## Ba3Y2Ge2Se4 [R-3m]
r²SCAN+rVV10 results
spectral bandwidth of optical hyperbolicity: 0.28 eV
C*: 9
lightness L*: 56
redness (a*): 8
CIELAB b*: 1
smallest principal plasma frequency ħω_p: 1.05 eV

## trigonal HfK2Te2Cl [P-3m1]
r²SCAN+rVV10 results
spectral bandwidth of optical hyperbolicity: 0.77 eV
C*: 11
lightness L*: 53
redness (a*): 7
CIELAB b*: 9
smallest principal plasma frequency ħω_p: 0.14 eV

## orthorhombic Zr3Li3Se4S2 [Fddd]
DFT-r2SCAN results
spectral bandwidth of optical hyperbolicity: 0.78 eV
C*: 4
lightness L*: 52
redness (a*): 3
CIELAB b*: -3
smallest principal plasma frequency ħω_p: 1.80 eV

## hexagonal TaHf2N3 [P6_3/mmc]
DFT-r2SCAN results
spectral bandwidth of optical hyperbolicity: 0.00 eV
C*: 0.0
lightness L*: 85
redness (a*): 0.00
CIELAB b*: 0.0
smallest principal plasma frequency ħω_p: 2.53 eV

## cubic Au3PdMg4 [Im-3m]
DFT-r2SCAN results
spectral bandwidth of optical hyperbolicity: 0.00 eV
C*: 10
lightness L*: 94
redness (a*): -3
CIELAB b*: 10
smallest principal plasma frequency ħω_p: 7.78 eV

## trigonal W2Nb3S10 [P-3m1]
DFT-r2SCAN results
spectral bandwidth of optical hyperbolicity: 0.26 eV
C*: 11
lightness L*: 57
redness (a*): 4
CIELAB b*: -10
smallest principal plasma frequency ħω_p: 0.04 eV

## Ba3La2Ge2S4 [R-3m]
r²SCAN+rVV10 results
spectral bandwidth of optical hyperbolicity: 0.00 eV
C*: 11
lightness L*: 55
redness (a*): 9
CIELAB b*: 6
smallest principal plasma frequency ħω_p: 0.29 eV

## tetragonal GaPdNa8 [P4/nmm]
DFT-r2SCAN results
spectral bandwidth of optical hyperbolicity: 0.00 eV
C*: 3
lightness L*: 94
redness (a*): 0.00
CIELAB b*: 3
smallest principal plasma frequency ħω_p: 4.21 eV

## cubic BeB4 [Im-3m]
DFT-r2SCAN results
spectral bandwidth of optical hyperbolicity: 0.00 eV
C*: 7
lightness L*: 84
redness (a*): 4
CIELAB b*: 5
smallest principal plasma frequency ħω_p: 10.01 eV

## orthorhombic Al3Cu [Cmcm]
DFT-r2SCAN results
spectral bandwidth of optical hyperbolicity: 0.00 eV
C*: 1
lightness L*: 88
redness (a*): 1
CIELAB b*: 1
smallest principal plasma frequency ħω_p: 5.53 eV

## tetragonal PtIr2Ni2 [I4/mmm]
DFT-r2SCAN results
spectral bandwidth of optical hyperbolicity: 0.00 eV
C*: 4
lightness L*: 89
redness (a*): 1
CIELAB b*: 4
smallest principal plasma frequency ħω_p: 4.22 eV

## PdAl4 [Ccce]
DFT-r2SCAN results
spectral bandwidth of optical hyperbolicity: 0.00 eV
C*: 2
lightness L*: 88
redness (a*): 0.00
CIELAB b*: 2
smallest principal plasma frequency ħω_p: 5.02 eV